Computed values

When a (1 0 0)-oriented surface of rubidium iridium oxide (Rb4IrO4) [I4/m] (12.2 Å film) is calculated with HISS (remark: not the ground state), the ionization energy is 2.76 eV. When InTeS (0 0 1) [P21/c] (13.2 Å film) is calculated with HSE12, the calculated band gap is 1.25 eV. When ordered Mg0.5Cd0.5S (11-20) [R3m] (4.1 Å film) is calculated with HISS, the electron affinity is 3.15 eV. We ran HSE06 on the (100) surface of CdHgOSe [Pca21] (6.7 Å film) and found that its calculated smallest direct gap is 1.562 eV. We ran r2SCAN on V_S[0] (next to 1 Al, 2 Cd and 1 Cu) in copper cadmium aluminum sulfide (CuCdAlS3) [Cm] (36-atom cell) and found that its mean outward shift of the defect site's first shell of neighbours is -0.209 Å and its largest shift of a host atom is 0.604 Å. We ran PBEsol on the (100) surface of ZrCoBC [P4/nmm] (5.0 Å film) and found that its surface energy is 3.20 J/m2. We ran vdW-DF-cx on N_C (next to 4 W) in W2TiSiC4 [P3m1] (1 in 16) (remark: doubtful: the average over energy may be far from the value at the Fermi level itself, and can even change the other way) and found that its density of states within about 0.4 eV of the Fermi level is 0.412 states/eV per atom. When H_i[0] in TaWIr6 intermetallic [P-6m2] (24-atom cell, from the pure elements) is calculated with LDA (remark: doubtful: it includes the strain energy of another functional's geometry), the defect formation energy is 0.26 eV. When the (010) surface of Cd5S3SeTe [Imm2] (8.5 Å film) is calculated with HISS, the electron affinity is 3.87 eV. When V_Sn[0] (site 2 of 3) in Au2Cu3InSn6 intermetallic [P-3m1] (36-atom cell) is calculated with r2SCAN+SOC, the density of states within about 0.4 eV of the Fermi level is 0.382 states/eV per atom. We ran r2SCAN on a (1 0 0)-oriented surface of barium chromium sulfide (BaCrS2) [P4/nmm] (11.4 Å film) and found that its density of states within about 0.2 eV of the Fermi level is 0.241 states/eV per atom, its spin polarisation near the Fermi level is 100 % and its largest spin moment on one atom is 3.630 μB. We ran r2SCAN on V_Cu[0] in Y2Rh3Cu intermetallic [R-3m] (24-atom cell) and found that its mean outward shift of the defect site's first shell of neighbours is -0.019 Å and its largest shift of a host atom is 0.032 Å. We ran PBEsol on Hf_Ti in titanium gold carbide (Ti3AuC) [Pm-3m] (1 in 21) and found that its density of states within about 0.4 eV of the Fermi level is 0.678 states/eV per atom. We ran PBEsol on a neutral Pt vacancy (site 4 of 4) in HfMn2Pt9 [P4/mmm] (24-atom cell) and found that its density of states within about 0.4 eV of the Fermi level is 0.694 states/eV per atom, its spin polarisation near the Fermi level is 30.56 %, its net spin moment of the cell is 16.68 μB and its largest spin moment on one atom is 3.846 μB. We ran vdW-DF3-opt2 on a (1 1 0)-oriented surface of niobium phosphide (NbP2) [C2/m] (9.0 Å film) and found that its work function is 5.22 eV. We ran PBEsol on a neutral As interstitial in ScAs [P63/mmc] (32-atom cell, Sc-rich) and found that its defect formation energy is 4.30 eV. We ran r2SCAN+D3(BJ) on Pb_i[0] in PbBrI [R-3m] (24-atom cell) and found that its largest shift of a host atom is 0.726 Å. We ran MACE-MPA-0 (machine-learned potential) on silver gold mercury sulfide (AgAuHg2S2) [P-1] and found that its shear modulus (Hill average) is 5.06 GPa, its Young's modulus (Hill average) is 14.01 GPa, its Poisson's ratio (Hill average) is 0.385, its longitudinal speed of sound in a polycrystal is 1.827 km/s, its transverse speed of sound in a polycrystal is 0.790 km/s and its elastic Debye temperature is 89.35 K. When Sc5ZrRu6 intermetallic [Immm] is calculated with PET-OMAD-S (machine-learned potential), the bulk modulus is 146 GPa. We ran r2SCAN on Bi substituting for Se in Cu2HgSnSe2Te2 [C2] (1 in 8) and found that its density of states within about 0.4 eV of the Fermi level is 0.193 states/eV per atom. We ran LDA on V_Mg[0] (site 1 of 4) in magnesium copper oxide (Mg7CuO8) [P4/mmm] (32-atom cell, from the pure elements) (remark: doubtful: a missing or small moment may come from starting with too little spin, or none) and found that its defect formation energy is 5.81 eV. When calcium iridium cobalt silicide (CaIrCoSi2) [I-4m2] is calculated with HSE06, the calculated band gap is 0.00 eV. When M-type GdTaO4 is calculated with HSE06, the calculated widest gap near the Fermi level is 5.632 eV, the calculated gap between filled and empty levels is 5.632 eV and the largest spin moment on one atom is 6.942 μB. We ran LDA on Fe_Ni in NiAgAl2 intermetallic [P4/mmm] (1 in 8) and found that its density of states within about 0.4 eV of the Fermi level is 0.322 states/eV per atom, its spin polarisation near the Fermi level is -1.71 % and its largest spin moment on one atom is 0.493 μB. We ran EV93 on V_Ge[0] in scandium zinc aluminum germanide (Sc3ZnAl3Ge2) [P31m] (27-atom cell) and found that its density of states within about 0.4 eV of the Fermi level is 0.536 states/eV per atom. When V_Cd[0] (site 2 of 3) in ordered Cd0.5Zn0.5S [P3m1] (36-atom cell) is calculated with PBEsol, the mean outward shift of the defect site's first shell of neighbours is -0.240 Å and the largest shift of a host atom is 0.244 Å. We ran WC on Ga2AlAsSe3 (0 1 0) [Cm] (7.7 Å film) (remark: doubtful: the cells may differ in a second way, such as a distortion that only some of them made, so their differences needn't come from the stated change) and found that its ionization energy is 5.95 eV. We ran PBEsol on scandium copper germanide (ScCuGe) [P-62m] and found that its volume is 15.7 Å³/atom. We ran HSE06 on BeHg2Te3 [P3m1] (remark: doubtful) and found that its calculated widest gap near the Fermi level is 0.488 eV. We ran PET-OMat-S+D3(BJ) (machine-learned potential) on Te_Sn in strontium tin oxide (Sr2SnO4) [Cmce] (1 in 4) and found that its substitution energy is 2.63 eV. We ran PBEsol+DMFT on spinel Ni2GeO4 and found that its largest lasting moment of a d shell in the paramagnet is 1.874 μB and its largest instantaneous moment of a d shell is 1.907 μB. We ran HSE06 on the (11-20) surface of KTlO2 [R-3m] (8.6 Å film) and found that its calculated smallest direct gap is 2.680 eV.